Li5Mn2AgP4 (#82) by r2SCAN meta-GGA → volume 16.3 Å³ per atom
Fe2O(AsO4) (#12) by r2SCAN meta-GGA → largest atomic moment 3.63 μB, magnetisation 0.00 T, lead of parallel spins over the best other order -52 meV per magnetic atom